| crystal | symmetry | functional | result | observed |
|---|---|---|---|---|
| tetragonal gallium nitride (GaN) | P4_2/mnm | r2SCAN shifted to the HSE06 gap | long-wavelength refractive index 2.19; high-frequency relative permittivity 4.81; index of refraction n for 589 nm light 2.26; Δn (long-wavelength limit) 0.002; birefringence value (Δn) at λ = 589 nm 0.005; Abbe number 22 | GaN (hexagonal, P63mc): refractive index = 2.33 (at 1240 nm, at 1 eV); GaN (wurtzite, P63mc): electronic permittivity = 5.35 (high-frequency) |
| rhombohedral Li6CrF12 | R-3 | r2SCAN shifted to the HSE06 gap | long-wavelength refractive index 2.40; high-frequency relative permittivity 5.77; index of refraction n for 589 nm light 1.70; Δn (long-wavelength limit) 0.014; birefringence value (Δn) at λ = 589 nm 1.709; direct absorption edge (α = 1 μm⁻¹) 1.38 eV | - |
| orthorhombic Rb2LiBrF6 | Pmmn | r2SCAN shifted to the HSE06 gap | long-wavelength refractive index 1.57; high-frequency relative permittivity 2.46; index of refraction n for 589 nm light 1.59; Δn (long-wavelength limit) 0.227; birefringence value (Δn) at λ = 589 nm 0.245; Abbe number 42 | - |
| monoclinic K4RuO5 | C2 | r2SCAN shifted to the HSE06 gap | long-wavelength refractive index 1.88; high-frequency relative permittivity 3.53; index of refraction n for 589 nm light 1.98; Δn (long-wavelength limit) 0.190; birefringence value (Δn) at λ = 589 nm 0.287; direct absorption edge (α = 1 μm⁻¹) 2.69 eV | - |
| monoclinic Li3ScRh2O6 | C2/m | r2SCAN shifted to the HSE06 gap | long-wavelength refractive index 2.24; high-frequency relative permittivity 5.00; index of refraction n for 589 nm light 2.32; Δn (long-wavelength limit) 0.234; birefringence value (Δn) at λ = 589 nm 0.267; Abbe number 20 | - |
| orthorhombic CaMgSe2 | Cmcm | r2SCAN+rVV10 shifted to the HSE06 gap | long-wavelength refractive index 2.28; high-frequency relative permittivity 5.18; index of refraction n for 589 nm light 2.40; Δn (long-wavelength limit) 0.078; birefringence value (Δn) at λ = 589 nm 0.100; Abbe number 14 | - |
| rhombohedral PbMg(BO3)2 | R-3 | r2SCAN shifted to the HSE06 gap | long-wavelength refractive index 1.92; high-frequency relative permittivity 3.67; index of refraction n for 589 nm light 1.97; Δn (long-wavelength limit) 0.141; birefringence value (Δn) at λ = 589 nm 0.164; Abbe number 23 | - |
| orthorhombic RbRhF5 | Imma | r2SCAN shifted to the HSE06 gap | long-wavelength refractive index 1.64; high-frequency relative permittivity 2.70; index of refraction n for 589 nm light 1.69; Δn (long-wavelength limit) 0.025; birefringence value (Δn) at λ = 589 nm 0.009; direct absorption edge (α = 1 μm⁻¹) 3.35 eV | - |
| rhombohedral cesium dodecachlorododecaborate (Cs2B12Cl12) | R-3 | r2SCAN shifted to the HSE06 gap | long-wavelength refractive index 1.70; high-frequency relative permittivity 2.89; index of refraction n for 589 nm light 1.72; Δn (long-wavelength limit) 0.003; birefringence value (Δn) at λ = 589 nm 0.004; Abbe number 42 | - |
| rhombohedral KAcTeSe | R3m | r2SCAN+rVV10 shifted to the HSE06 gap | long-wavelength refractive index 2.27; high-frequency relative permittivity 5.17; index of refraction n for 589 nm light 2.44; Δn (long-wavelength limit) 0.107; birefringence value (Δn) at λ = 589 nm 0.155; Abbe number 9.2 | - |
| trigonal Ba3MgNp2O9 | P-3m1 | r2SCAN shifted to the HSE06 gap | long-wavelength refractive index 2.04; high-frequency relative permittivity 4.17; index of refraction n for 589 nm light 2.11; Δn (long-wavelength limit) 0.044; birefringence value (Δn) at λ = 589 nm 0.086; direct absorption edge (α = 1 μm⁻¹) 2.65 eV | - |
| rhombohedral Ba3GeO5 | R3m | r2SCAN shifted to the HSE06 gap | long-wavelength refractive index 1.82; high-frequency relative permittivity 3.30; index of refraction n for 589 nm light 1.85; Δn (long-wavelength limit) 0.005; birefringence value (Δn) at λ = 589 nm 0.005; Abbe number 38 | Ba3GeO5 (tetragonal): refractive index = 1.9 (at 589 nm, least principal value) |
| orthorhombic MgCrVO4 | Imma | r2SCAN+U shifted to the HSE06 gap | long-wavelength refractive index 2.02; high-frequency relative permittivity 4.09; index of refraction n for 589 nm light 2.10; Δn (long-wavelength limit) 0.124; birefringence value (Δn) at λ = 589 nm 0.213; Abbe number 13 | - |
| triclinic Na2AgSnCl8 | P-1 | r2SCAN+rVV10 shifted to the HSE06 gap | long-wavelength refractive index 1.95; high-frequency relative permittivity 3.80; index of refraction n for 589 nm light 2.05; Δn (long-wavelength limit) 0.312; birefringence value (Δn) at λ = 589 nm 0.678; direct absorption edge (α = 1 μm⁻¹) 1.65 eV | - |
| tetragonal Nd4Si2O7Se3 | I4_1/amd | r2SCAN shifted to the HSE06 gap | long-wavelength refractive index 2.27; high-frequency relative permittivity 5.17; index of refraction n for 589 nm light 2.38; Δn (long-wavelength limit) 0.012; birefringence value (Δn) at λ = 589 nm 0.012; Abbe number 16 | - |
| KLi2AcBi2 | P-3m1 | r2SCAN+rVV10 shifted to the HSE06 gap | long-wavelength refractive index 3.25; high-frequency relative permittivity 10.6; index of refraction n for 589 nm light 4.13; Δn (long-wavelength limit) 0.044; birefringence value (Δn) at λ = 589 nm 1.299; direct absorption edge (α = 1 μm⁻¹) 1.49 eV | - |
| monoclinic TlPb2YBr8 | P2/m | r2SCAN+rVV10 shifted to the HSE06 gap | long-wavelength refractive index 2.06; high-frequency relative permittivity 4.25; index of refraction n for 589 nm light 2.15; Δn (long-wavelength limit) 0.053; birefringence value (Δn) at λ = 589 nm 0.055; Abbe number 16 | - |
| orthorhombic PbLuCuSe3 | Cmcm | r2SCAN shifted to the HSE06 gap + SOC | long-wavelength refractive index 3.21; high-frequency relative permittivity 10.3; index of refraction n for 589 nm light 4.16; Δn (long-wavelength limit) 0.179; birefringence value (Δn) at λ = 589 nm 0.173; direct absorption edge (α = 1 μm⁻¹) 1.89 eV | - |
| trigonal K3TmSb2O6 | P-3m1 | r2SCAN shifted to the HSE06 gap | long-wavelength refractive index 1.86; high-frequency relative permittivity 3.45; index of refraction n for 589 nm light 1.91; Δn (long-wavelength limit) 0.078; birefringence value (Δn) at λ = 589 nm 0.098; Abbe number 21 | - |
| NaPbIF2 | Cmcm | r2SCAN shifted to the HSE06 gap | long-wavelength refractive index 1.99; high-frequency relative permittivity 3.96; index of refraction n for 589 nm light 2.06; Δn (long-wavelength limit) 0.097; birefringence value (Δn) at λ = 589 nm 0.122; Abbe number 19 | - |
| cubic TaMnRuSn | F-43m | r2SCAN shifted to the HSE06 gap | long-wavelength refractive index 4.48; high-frequency relative permittivity 20.1; index of refraction n for 589 nm light 5.52; direct absorption edge (α = 1 μm⁻¹) 1.67 eV; calculated absorption onset relative to the band gap 0.91 eV; direct absorption edge (α = 10 μm⁻¹) 2.20 eV | - |
| tetragonal BaSrSeF2 | P4mm | r2SCAN+rVV10 shifted to the HSE06 gap | long-wavelength refractive index 1.84; high-frequency relative permittivity 3.37; index of refraction n for 589 nm light 1.90; Δn (long-wavelength limit) 0.056; birefringence value (Δn) at λ = 589 nm 0.073; Abbe number 19 | - |
| Tl2CdSiSe4 | I-42m | r2SCAN+rVV10 shifted to the HSE06 gap | long-wavelength refractive index 2.85; high-frequency relative permittivity 8.11; index of refraction n for 589 nm light 3.33; Δn (long-wavelength limit) 0.089; birefringence value (Δn) at λ = 589 nm 0.070; direct absorption edge (α = 1 μm⁻¹) 2.07 eV | - |
| Li2Ba3V2O7Cl4 | C2/m | r2SCAN shifted to the HSE06 gap | long-wavelength refractive index 1.84; high-frequency relative permittivity 3.39; index of refraction n for 589 nm light 1.88; Δn (long-wavelength limit) 0.081; birefringence value (Δn) at λ = 589 nm 0.087; Abbe number 33 | - |
| triclinic C22H32N6O6 | P-1 | r2SCAN+rVV10 shifted to the HSE06 gap | long-wavelength refractive index 1.70; high-frequency relative permittivity 2.88; index of refraction n for 589 nm light 1.73; Δn (long-wavelength limit) 0.284; birefringence value (Δn) at λ = 589 nm 0.317; Abbe number 30 | - |
| tetragonal BaLa2PtO5 | P4/mbm | r2SCAN shifted to the HSE06 gap | long-wavelength refractive index 2.23; high-frequency relative permittivity 4.96; index of refraction n for 589 nm light 2.30; Δn (long-wavelength limit) 0.030; birefringence value (Δn) at λ = 589 nm 0.036; Abbe number 24 | - |
| orthorhombic KBeAs | Pnma | r2SCAN shifted to the HSE06 gap | long-wavelength refractive index 2.42; high-frequency relative permittivity 5.87; index of refraction n for 589 nm light 2.71; Δn (long-wavelength limit) 0.391; birefringence value (Δn) at λ = 589 nm 0.609; direct absorption edge (α = 1 μm⁻¹) 2.84 eV | - |
| tetragonal SrAtF | P4/nmm | r2SCAN shifted to the HSE06 gap + SOC | long-wavelength refractive index 2.01; high-frequency relative permittivity 4.04; index of refraction n for 589 nm light 2.09; Δn (long-wavelength limit) 0.088; birefringence value (Δn) at λ = 589 nm 0.108; Abbe number 17 | - |
| C20H18S2 | Cmc21 | r2SCAN+rVV10 shifted to the HSE06 gap | long-wavelength refractive index 1.84; high-frequency relative permittivity 3.40; index of refraction n for 589 nm light 1.90; Δn (long-wavelength limit) 0.270; birefringence value (Δn) at λ = 589 nm 0.316; Abbe number 20 | - |
| cubic Zn3BeTe4 | P-43m | r2SCAN+rVV10 shifted to the HSE06 gap | long-wavelength refractive index 2.70; high-frequency relative permittivity 7.26; index of refraction n for 589 nm light 2.91; Abbe number 9.7; direct absorption edge (α = 1 μm⁻¹) 2.86 eV; calculated absorption onset relative to the band gap 0.08 eV | - |
| trigonal Ba3CaU2O9 | P-3m1 | r2SCAN+U shifted to the HSE06 gap | long-wavelength refractive index 1.98; high-frequency relative permittivity 3.93; index of refraction n for 589 nm light 2.02; Δn (long-wavelength limit) 0.012; birefringence value (Δn) at λ = 589 nm 0.013; Abbe number 35 | - |
| monoclinic CsAgPuBr5 | C2/c | r2SCAN+rVV10 shifted to the HSE06 gap | long-wavelength refractive index 1.77; high-frequency relative permittivity 3.12; index of refraction n for 589 nm light 1.80; Δn (long-wavelength limit) 0.018; birefringence value (Δn) at λ = 589 nm 0.020; Abbe number 30 | - |